* C4H10N2S (P21/c): HSE06 theoretical smallest valence-to-conduction band separation at the same k-point 5.07 eV